Calculated properties

bare W-terminated WC(0001), (cyclopentadienyl)tris(dimethylamido)hafnium adsorbed, 0.88 nm² cell
functional: r2SCAN+rVV10
d_min(N_molecule–W_surface): 2.31 angstrom
maximum relative elongation of the molecule's Hf–N bonds on adsorption: 8 %
sum of the Bader net atomic charges over the adsorbed molecule: -0.51 e